pristine Ge(100) in the p(2×2) buckled-dimer reconstruction after an uptake of 15.6 F atoms nm⁻², recoil ejection of GeF3 from the surface, kick along the outward normal to the group GeF3 as a whole, which has 1 Ge-Ge bond to the surface and whose Ge lies 1.12 Å below the highest atom, 1.28 nm² cell at 0 K by r²SCAN (remark: Bader's method divides the host's own bonds unreliably) => q(Ge) of the kicked atom (Bader partitioning, before recoil) 1.82 e, average net atomic charge (Bader) per Ge atom bonded to it before the recoil is applied 0.15 e